RhSiSe (Pbca) by Boltzmann equation in r²SCAN+rVV10 → share of the lattice thermal conductivity that is tunnelling between modes at 300 K by the Boltzmann equation in r2SCAN 1.08 %, ratio of the best direction's lattice thermal conductivity to the worst's at 300 K by the Boltzmann equation in r2SCAN 1.62, lattice thermal conductivity in its worst direction at 300 K by the Boltzmann equation in r2SCAN 14.62 W/(m K), mean width of the phonons, as a share of their frequency, at 300 K by the Boltzmann equation in r2SCAN 0.35 %, mean lattice thermal conductivity at 300 K by the Boltzmann equation in r2SCAN 18.89 W/(m K), mean lattice thermal conductivity in r2SCAN with dispersion forces at 300 K in grains of 20 nm 4.31 W/(m K)
zinc-blende CdSe by r2SCAN meta-GGA → density 5.51 g/cm³, cohesive energy 2.56 eV/atom [measured: density 5.674 g/cm³ (sphalerite); CdSe (P63mc): cohesive energy 484 kJ/mol (heats of formation)]
Fe5CoB2 (Pmmn), (111) surface plane by r2SCAN meta-GGA → surface energy 2.48 J/m2
Ti2FeRu (Fm-3m) by r2SCAN meta-GGA → density 7.71 g/cm³, energy above competing phases 21 meV/atom, cohesive energy 5.60 eV/atom, states at Fermi level 0.21 per eV per atom
Al2SnO5 (Cm), temperature: 300, grain: 20 by Boltzmann equation in PBEsol → mean lattice thermal conductivity at 300 K by the Boltzmann equation in PBEsol 20.40 W/(m K), lattice thermal conductivity in its worst direction at 300 K by the Boltzmann equation in PBEsol 10.20 W/(m K), ratio of the best direction's lattice thermal conductivity to the worst's at 300 K by the Boltzmann equation in PBEsol 3.32, mean width of the phonons, as a share of their frequency, at 300 K by the Boltzmann equation in PBEsol 1.05 %, share of the lattice thermal conductivity that is tunnelling between modes at 300 K by the Boltzmann equation in PBEsol 1.11 %, mean lattice thermal conductivity in grains of 20 nm at 300 K by the Boltzmann equation in PBEsol 7.06 W/(m K)
Bi4GeTe7 (P-3m1) by HSE06 hybrid DFT → calculated least direct gap 1.15 eV [measured: band gap 0.21 eV (electrical resistivity)]
Bi2PTe3IBr2 (Cm) by rev-vdW-DF2 → volume 34.1 Å³/atom
ordered Hf1.5Zr0.5B3 (Amm2) by r2SCAN meta-GGA → calculated band gap 0.00 eV